alpha-Al2O3, interstitial Co atom, charge +3, atom: Co with 6 O at 1.88 Å and 2 Al at 2.26 Å, part of the defect
functional: PBEsol ΔSCF on r²SCAN geometries
remark: such values missed their lab check, which had only other elements; less sure, as charge may have moved towards the hole
core-level Co 2p binding-energy shift (relative to Co on Al's site at charge 0): 1.74 eV